Simulation summary

## O-deficient site (V_O) with added H close to the a-HfO2/a-SiO2 interface, z = 0.3 Å into amorphous HfO2, with z = 0 at interface 1
HSE06 hybrid DFT results
remark: one site in one model; one charge is only metastable; the passivant doesn't stay bonded at the defect; includes a wider rearrangement of the stack; this method missed its lab check
thermodynamic charge-state transition energy (+2/+1) measured from the valence band top of amorphous HfO2: -0.39 eV